Simulation summary

r2SCAN+rVV10 run on Tb6HgSe4 (Cmcm) (remark: 4f moments left out) finished: net magnetic moment = 0.00 μB per atom
DFT-r2SCAN run on tetragonal ThPdSi (#109) finished: shear modulus = 35 GPa, Young's modulus = 97 GPa
the study of a defect (r2SCAN, against HSE06's band edges) run on tetragonal MgZnS2 (#115), silver interstitial (Ag_i) finished: defect's formation energy in mid-gap, under the growth that favours it = 1.75 eV, interstitial's formation energy in mid-gap, from its element = 1.75 eV
DFT-r2SCAN run on monoclinic La2GaN (#12), spin-paired calculation finished: volume = 22.9 Å³ per atom
DFT-r2SCAN run on monoclinic Mg7Au2In (#12) finished: density = 5.60 g/cm³, energy above competing phases = 31 meV/atom, cohesive energy = 2.46 eV/atom, states at Fermi level = 0.30 per eV per atom
the study of a defect (r2SCAN+rVV10, against HSE06's band edges) run on rhombohedral Sn(CO3)2 (#148), hydrogen interstitial (H_i) finished: defect's formation energy in mid-gap, under the growth that favours it = 0.34 eV
DFT-r2SCAN run on orthorhombic V5Mn6Ga (#71) finished: formation energy = -0.26 eV per atom
DFT-r2SCAN run on tetragonal PmAlSi (#109), (112) surface plane finished: surface energy = 1.13 J/m²
r2SCANh run on Ag16Ga7AlB8S32 (I-4) finished: volume = 18.7 Å³ per atom
DFT-r2SCAN run on tetragonal LiMn4N4 (#87) finished: formation energy = -0.51 eV per atom
DFT-r2SCAN run on tetragonal Sr2CuO4 (#139) finished: shear modulus = 67 GPa, Young's modulus = 170 GPa
r2SCAN+rVV10 run on tetragonal Tb2Mg (#139) (remark: 4f moments left out) finished: largest atomic moment = 0.20 μB, magnetisation = 0.10 T, size of the spin polarisation at Fermi level = 13 %
DFT-HSE06 run on cubic AgCdSb (#216) finished: calculated band gap = 0.00 eV
DFT-r2SCAN run on TaZn2Ga (P4/mmm), (001) surface finished: surface energy = 1.80 J/m²
DFT-r2SCAN run on tetragonal Nb3Ge2 (#127), (211) surface plane finished: adsorption energy of O by r2SCAN = -2.475 eV
DFT-r2SCAN run on Ta2PtBe2 (P4/mbm), (001) surface finished: surface energy = 3.14 J/m²
DFT-PBEsol run on NbCoB2 (Pnma) finished: shear modulus = 186 GPa, Young's modulus = 462 GPa
r2SCAN+rVV10 run on rhombohedral Sr2Rh3Zn (#166) finished: formation energy = -0.35 eV per atom
DFT-r2SCAN run on Y2NiInSn5 (Amm2) finished: density = 7.06 g/cm³, energy above competing phases = 31 meV/atom, cohesive energy = 3.97 eV/atom, states at Fermi level = 0.38 per eV per atom
DFT-r2SCAN run on trigonal Mg6Sn2Ge (#164), (0001) surface plane (remark: on (0001), O next to Mg, H to Mg and Sn) finished: barrier to splitting adsorbed H2O in r2SCAN = 0.98 eV, barrier to splitting gaseous H2O in r2SCAN = 0.16 eV, energy of H2O's fragments side by side in r2SCAN = 0.07 eV, transition-state energy for splitting H2O in r2SCAN = 0.164 eV
DFT-r2SCAN run on BaGeO3 (P21/c), (001) surface finished: semilocal electron affinity = 2.35 eV, semilocal ionisation energy = 6.51 eV
r2SCAN+rVV10 run on monoclinic Mg2ZnS3 (#9), (010) surface plane finished: semilocal electron affinity = 3.07 eV, semilocal ionisation energy = 6.66 eV
DFT-r2SCAN run on hexagonal V36CrRh17C18 (#187), spin-paired calculation finished: calculated band gap = 0.00 eV
DFT-HSE06 run on tetragonal Mg2SeS (#115) finished: formation energy = -1.48 eV per atom